At the LDA level, the (1 0 0) surface of In6P5As (C2, monoclinic) (18.8 Å thick layer) shows an electron affinity χ of 4.61 eV.
According to GGA-PBEsol, the (1 0 0) surface of BeAg2SnS4 (I-42m, tetragonal) (5.2 Å thick layer) has an electron affinity χ of 4.67 eV.
At the GGA-PBEsol level, the (1 0 0) surface of barium aluminum sulfide (P4/nbm, tetragonal) (15.3 Å thick layer) shows an electron affinity χ of 2.71 eV.
At the TASK level, the (0 1 0) surface of PbCdOCl2 (P2_1/c, monoclinic) (12.1 Å thick layer) shows an electron affinity χ of 2.58 eV.